Simulation summary

MgBe₃Si₄N₈ [P2₁] was studied in r²SCAN, where its net moment equals 0.0 μB/atom.
lithium strontium vanadate [Cc] was studied in r²SCAN+rVV10 (remark: without LO-TO splitting), where its top optical phonon equals 909 cm-1.
La2Rh7 [R-3m] was studied in r²SCAN, where its shear modulus equals 55 GPa and its Young's modulus equals 150 GPa.
the sodium barium yttrium fluoride NaBaYF₆ [P-62c] was studied in HSE, where its computed band gap equals 9.1 eV.
gadolinium oxycarbonate [Cmcm] was studied in r²SCAN, where its energy of formation equals -3.0 eV/atom.
Within GGA-PBE, cesium lithium tungstate [F-43m] is found to have a density of 4.11 g/cm³, an energy above competing phases of -48 meV/atom and a cohesive energy of 5.61 eV/atom.
Within HSE, LiVO₂F₂ [I4₁md] is found to have a computed least direct gap of 2.91 eV.
Within r²SCAN, KSeO3 [P321] is found to have a computed band gap of 2.7 eV.
Within r²SCAN+rVV10, silicon ditelluride [P4₂/nmc] is found to have a net moment of 0.0 μB/atom.
K₃Bi₂O₂F₅ [P4/nmm] was studied in DD-r²SCANH with spin-orbit coupling, where its computed band gap equals 6.0 eV.
the rubidium bismuth oxide RbBiO₃ [R-3] was studied in GGA-PBE, where its energy of formation equals -1.1 eV/atom.
Within r²SCAN+U, the lithium iron vanadium oxide LiFeV₂O₇ [C2] is found to have a largest atomic moment of 3.98 μB, a magnetisation of 0.00 T and a lead of parallel spins over the best other order of -9.3 meV per magnetic atom.
Tl₂SbAsO₆ [P-31c] was studied in r²SCAN+rVV10, where its bulk modulus equals 43 GPa.
Within GGA-PBE, intermetallic MgZr₂Be₂ [P4/mbm] is found to have an energy of formation of -0.1 eV/atom.
intermetallic Ti₂MoPb [P4₂/mmc] was studied in r²SCAN, where its volume equals 18 Å³/atom.
Within r²SCAN, the lithium aluminum chromium oxide Li₃Al₂CrO₆ [C2/m] is found to have a shear modulus of 106.3 GPa and a Young's modulus of 258 GPa.
intermetallic Co₄NiPt [P2₁/m] was studied in r²SCAN, where its volume equals 12 Å³/atom.
Within HSE, C3O2 [Cmc21] is found to have a computed band gap of 2.2 eV.
the iron vanadium molybdenum oxide FeVMoO₇ [Pmn2₁] was studied in r²SCAN+U, where its net moment equals 0.0 μB/atom.
plutonium dodecaboride [Fm-3m] was studied in r²SCAN, where its net moment equals 0.3 μB/atom.
LaMn₂O₅(OH) [Cm] was studied in r²SCAN+rVV10, where its net moment equals 0.0 μB/atom.
BaHgSiTe4 [I-4] was studied in HSE06+D3, where its net moment equals 0.0 μB/atom.
Within r²SCAN, the gadolinium manganese iron carbide Gd₂MnFeC₄ [Amm2] is found to have a net moment of 1.2 μB/atom.
Within HSE, SrZnSi2N4 [P-62c] is found to have a computed least direct gap of 3.29 eV.